DFT results

Q: What does HSE06 give for Bi 4f7/2 in BiScUO₆ [P3̄1c, no. 163]?
A: The EB measured from E_VBM is 155.81 eV.

Q: What does HSE06 give for the O 1s core level of CaTa4O11 [P6322]?
A: The EB measured from E_VBM is 526.48 eV.